Q: What does r2SCAN+rVV10 give for the (11-20) face of rhombohedral ordered Hg0.2Zn0.8S0.4Te0.6 (space group R3m, No. 160) (6.2 Å thin film)?
A: The ionisation energy is 5.62 eV.

Q: What does PET-MAD-S 1.6 (machine-learned potential) give for F(i)^{×} in rhombohedral TaW4S9Te (space group R3m, No. 160) (45-atom supercell, elemental reference states) (remark: doubtful: it includes the strain energy of another functional's geometry)?
A: The E_f is -0.71 eV.

Task: estimate the HSE06+D3 result for a free-standing 2D crystal of monoclinic ordered InTe0.5Se0.5 (space group Cm, No. 8) (4 monolayers).
Answer: computed smallest valence-to-conduction band gap at the same k-point 1.778 eV and direction-averaged hole mass mh (harmonic mean) 1.597 m0

Q: What does DFT (r2SCAN) give for the (010) surface of Y2LuScO6 (space group P21/c) (10.9 Å film)?
A: The specific surface energy is 1.51 J m-2.

Q: What does hybrid DFT (HSE06) give for Ir2Ga (space group P2/m)?
A: The density of states N(E) averaged over approximately EF ± 0.4 eV is 0.362 states/eV per atom.

Q: What does r2SCAN+rVV10 give for the (11-20) face of trigonal strontium nickel copper silicide Sr2NiCu3Si2 (space group P3m1, No. 156) (4.1 Å thin film)?
A: The work function Φ is 3.40 eV.

Task: estimate the DFT (PBEsol) result for C(i)^{×} in orthorhombic yttrium tantalum nitride YTa2N4 (space group Cmcm, No. 63) (42-atom supercell).
Answer: density of states N(E) averaged over approximately EF ± 0.4 eV 0.037 states/eV per atom

Task: estimate the hybrid DFT (HSE06) result for V(Ge)^{×} (site 4 of 6) in monoclinic SnGe6Se3Te4 (space group Cm, No. 8) (42-atom supercell, elemental reference states) (remark: doubtful: it includes the strain energy of another functional's geometry).
Answer: E_f 0.47 eV